DFT results

compound, space group, case, functional, remark, result
Nb₃C, "Pmmn, orthorhombic", dilute Ru solute, r2SCAN, -, ruthenium heat of solution 0.61 eV; ruthenium solution energy E_sol at saturation 1.78 eV; ΔV_rel(Ru) -5.2 Å^3
La₂InO₂, "I4/mmm, tetragonal", (001) face, r2SCAN, may be polar, surface energy γ 0.93 J m⁻²
SrPdCd₂, "Cmcm, orthorhombic", (170) face, r2SCAN, -, work function φ 2.99 eV
Tl₂CO₃, "C2/m, monoclinic", "scheme: MBD-FI, parts: layers", HSE06+TS (on r2SCAN+rVV10's structures), -, E_exf (HSE06+TS) 25.0 meV/Å²
9R-BaSiO₃, -, -, an estimate of Ce³⁺'s light (r2SCAN+U ΔSCF and a learned potential's force constants), -, predicted Stokes shift ΔS of the Ce³⁺ activator 0.55 eV; estimated FWHM of each of the two Ce³⁺ emission bands at room temperature 297 meV
Y₁₂Pd₅In, "Immm, orthorhombic", (110) face, r2SCAN, -, work function φ 3.39 eV
Zn₃BeSe₄, "P4̄3m, cubic", -, r2SCAN+rVV10, -, calculated direct band gap 2.49 eV
Zn₁₆PSe₁₅, "Cm, monoclinic", -, r2SCANh, -, formation energy -0.82 eV atom⁻¹